Simulation summary

orthorhombic BiLiO2 [No. 25], neutral F interstitial, +4.5% biaxial strain in the (100) plane of the ordered structure, 32-atom supercell, referenced to the pure elements; SevenNet-l3i5+D3(BJ) (machine-learned potential); formation energy E_f: -3.76 eV
trigonal Cd2PCl [No. 156], (11-20)-oriented surface, t_film = 6.4 Å; r2SCAN; specific surface energy: 0.29 J m⁻²
Si3N4, film with its surfaces parallel to the (0001) planes, ~7 Å thick; HSE06@PBE; ionization energy: 6.61 eV
monoclinic RhRu5 [No. 12], (100)-oriented surface, t_film = 19.6 Å; PBEsol; workfunction: 5.27 eV